When RuO(NO₃)₂ in No. 113 is calculated with r2SCAN+rVV10, the ΔEf is -0.52 eV atom⁻¹. We ran r2SCAN+rVV10 on Cu₂Fe₂WS₅ in No. 14 and found that its density ρ is 5.74 g/cm³, its energy relative to competing phases is 87 meV per atom, its cohesive energy of the solid is 4.70 eV atom⁻¹ and its total DOS at the Fermi energy is 0.06 per eV per atom. When Li₂Co₂Rh₂Ga₅ in No. 166 is calculated with r2SCAN meta-GGA, the density ρ is 7.95 g/cm³, the energy relative to competing phases is 22 meV per atom, the cohesive energy of the solid is 3.86 eV atom⁻¹ and the total DOS at the Fermi energy is 0.35 per eV per atom. We ran r2SCAN+DMFT at 600 K with a fixed double counting on Cr₈Ru₁₆CuAl₇ in No. 225 (double counting: fixed, bands: r2scan, kelvin: 600) and found that its smaller of the magnetic-ion shares of the valence and conduction band edge states in DMFT, taken as 0 when no gap exists or a wide band sets it is 0.00 %. We ran GGA-PBEsol on ZnGa2S4 in Fd-3m and found that its bulk elastic modulus is 88 GPa. When GeV2S7 in P1 is calculated with r2SCAN+rVV10 (remark: the magnetic order is undecided), the highest magnetic moment on any atom is 0.94 μB, the μ0M is 0.10 T, the absolute spin polarisation at the Fermi level is 10 % and the min(E_non-FM) − EFM is 0.0 meV per magnetic atom. When Hf₂MoMn₃ in No. 194 (double counting: fixed, kelvin: 600) is calculated with PBEsol+DMFT at 600 K with a fixed double counting, the smaller of the magnetic-ion shares of the valence and conduction band edge states in DMFT, taken as 0 when no gap exists or a wide band sets it is 0.00 %. We ran HSE06 hybrid DFT on Be4SiN4 in P63mc and found that its calculated Eg^dir is 4.84 eV.